Simulation summary

crystal & symmetry & case & method & remark & result \\
\hline
hexagonal Ru & #194 & brittle cleavage along a (0001) sheet of As solutes occupying Ru lattice sites, 3.95 As per nm² or 1 per 4 primitive cells of the plane, neutral cell, cut between atomic planes 2.13 Å apart & PBEsol on rescaled r2SCAN geometries & not checked against measurements; may be of another magnetic state & relaxed cleavage energy (sum over both faces) 4.86 J/m² \\
SiC & P63mc & cleavage on the (10-14) plane, 4H polytype, cut between atomic planes 0.16 Å apart, with Si outermost on one side and C on the other & PBEsol on rescaled r2SCAN geometries & not checked against measurements; may be of another magnetic state; may depend on the slab's thickness & Griffith work of fracture after relaxation in a 1×1 in-plane cell (both fracture surfaces together) 6.58 J/m²; rigid W_sep (both faces together, unrelaxed) 9.32 J/m² \\
cubic InP & #216 & decohesion between adjacent (111) planes, cut between atomic planes 2.56 Å apart, with In outermost on one side and P on the other & HSE06 on r2SCAN geometries & not checked against measurements; may depend on the slab's thickness & Griffith work of fracture after relaxation in a 1×1 in-plane cell (both fracture surfaces together) 2.68 J/m² \\
cubic FeAl & #221 & decohesion between adjacent (211) planes, a cut that shares one atomic plane's atoms between the two sides, with Al outermost on one side and Fe on the other & PBEsol on rescaled r2SCAN geometries & not checked against measurements & Griffith work of fracture after relaxation in a 1×1 in-plane cell (both fracture surfaces together) 5.35 J/m² \\
tetragonal TaAl₃ & #139 & decohesion between adjacent (110) planes, D022 structure, with a stepped cut in a cell of 5.42 × 8.50 Å & PBEsol on rescaled r2SCAN geometries & not checked against measurements & ideal work of separation to form two relaxed surfaces in the most favorable configuration found with r2SCAN 4.11 J/m² \\
hexagonal BN & #194 & decohesion between adjacent (101̄0) planes, layered hexagonal structure, cut between atomic planes 1.44 Å apart, with B and N outermost on both sides & rev-vdW-DF2 on rescaled r2SCAN+rVV10 geometries & not checked against measurements; the clean faces are a reconstruction, which may need heat to form; may depend on the slab's thickness; the slab may have begun to change phase, so it may depend on the thickness & Griffith work of fracture after relaxation in a 1×1 in-plane cell (both fracture surfaces together) 3.94 J/m² \\
cubic Rh & #225 & brittle cleavage along a (111) sheet of Se solutes occupying Rh lattice sites, 4.0 Se per nm² or 1 per 4 primitive cells of the plane, neutral cell, cut between atomic planes 2.19 Å apart & PBEsol on rescaled r2SCAN geometries & not checked against measurements; may be of another magnetic state & relaxed cleavage energy (sum over both faces) 3.68 J/m² \\
Cu & Fm-3m & cleavage through a sheet of Ru on Cu sites in the (111) plane, 18.09 Ru per nm² or 1 per primitive cell of the plane, neutral cell, cut between atomic planes 2.06 Å apart & r2SCAN+rVV10 on r2SCAN geometries & not checked against measurements & relaxed cleavage energy (sum over both faces) 4.32 J/m² \\
CuBe & Pm-3m & cleavage on the (111) plane, with a stepped cut in a cell of 3.78 × 6.54 Å & r2SCAN+rVV10 on r2SCAN geometries & not checked against measurements & ideal work of separation to form two relaxed surfaces in the most favorable configuration found with r2SCAN 5.00 J/m² \\
cubic BP & #216 & decohesion between adjacent (111) planes, cut between atomic planes 1.96 Å apart, with B outermost on one side and P on the other & HSE06 on r2SCAN geometries & not checked against measurements; may be of another magnetic state; may depend on the slab's thickness & Griffith work of fracture after relaxation in a 1×1 in-plane cell (both fracture surfaces together) 5.45 J/m² \\
cubic Ir & #225 & decohesion between adjacent (210) planes, cut between atomic planes 0.86 Å apart & RPBE on rescaled r2SCAN geometries & not checked against measurements & Griffith work of fracture after relaxation in a 1×1 in-plane cell (both fracture surfaces together) 5.62 J/m²; rigid W_sep (both faces together, unrelaxed) 6.00 J/m²; σ_max of the rigid traction–separation curve (estimated at the r²SCAN peak position) 36.5 GPa \\